Computed values

## Ni2AlO4 (#141)
PBE results
remark: not the ground state; doubtful
density of states within about 0.4 eV of the Fermi level: 0.473 states/eV per atom

## CuS(001) slab (#63), 21.1 Å thin film
PBE results
remark: doubtful: it includes the strain energy of another functional's geometry
surface energy: 0.8 J/m2

## ordered In0.5Al0.5As0.5Sb0.5 (#160), lead replacing indium (PbIn), 1 of 7 replaced
MS2 results
theoretical widest gap near the Fermi level: 0.559 eV
theoretical gap between filled and empty levels: 0.000 eV

## HfMoSi(100) slab (#62), 10.4 Å thin film
WC results
remark: doubtful: it includes the strain energy of another functional's geometry
surface energy: 3.2 J/m2